When the reaction Al(C2H5)3Cl* + ZrCp2Cl* → Zr(C2H5)Cp2Cl* + Al(C2H5)2Cl* on Al-terminated D023-ZrAl3(110) is calculated with optB88-vdW//rev-vdW-DF2 (remark: this method puts whole depositions too far uphill), the ΔE_rxn (species adsorbed separately) is 0.17 eV. When the reaction H2O* + I* → HI* + OH* on Mo(110) precovered with 6.2 I per nm² (1.12 nm² cell) is calculated with r²SCAN+rVV10//rev-vdW-DF2 (remark: not checked against measurements), the ΔE_rxn (species adsorbed separately) is 1.09 eV. We ran rev-vdW-DF2 on the dissociation of adsorbed CH3OH into adsorbed CH2OH and H on Rh(100) (remark: not checked against measurements) and found that its ΔE_rxn (species adsorbed separately) is -0.23 eV. We ran rev-vdW-DF2 on the elementary step CpH* → (Cp)* + H* over Ir(100) (remark: not checked against measurements) and found that its ΔE_rxn (species adsorbed separately) is -0.71 eV. When the etch step (*Si)2SiBr2 + F2(g) → (*Si)SiBr2F + *SiF (F2 breaking the Si-Si back bond; once the site has reacted with 1 Br2) on Si(100)-(2×1), with one Br on each dimer atom (1.18 nm² cell) is calculated with r²SCAN+rVV10 (remark: not checked against measurements; includes the strain of a crowded layer; one ligand starts as a bridge to another atom; other bonds change too), the ΔE_rxn from isolated reactants to product is -8.26 eV. We ran r²SCAN+rVV10//rev-vdW-DF2 on the reaction Ni(Cp)* → Ni* + (Cp)* on Al-terminated Ni2Al3(10-11) (remark: this method puts whole depositions too far uphill) and found that its ΔE_rxn (species adsorbed separately) is 1.11 eV. We ran rev-vdW-DF2 on decomposition of adsorbed Co(CH2CHCH2)(CO)2 to adsorbed Co(CH2CHCH2)(CO) and adsorbed CO on Co/Si-terminated CoSi2(110) (remark: this method puts whole depositions too far uphill) and found that its ΔE_rxn (species adsorbed separately) is -0.31 eV. We ran r²SCAN+rVV10 on the reaction Na-O + NH3 → Na-NH2 + H-O of one molecule with one Na-O bond in Na2Si2O5 in non-crystalline form (attack at Na in 5-fold O coordination, breaking a typical 2.28 Å bond to O, which has 1 Si and 3 Na nearest neighbors and bond angles of 86°, 99° and 134° with that bond) (remark: this method missed its lab check on reaction energies; a learned potential made the glass; other bonds change too; the search is unsure in glasses with a metal; includes a lasting rearrangement of the glass) and found that its product-state energy with the free molecule plus empty glass as the zero of energy (negative = more stable) is 1.49 eV.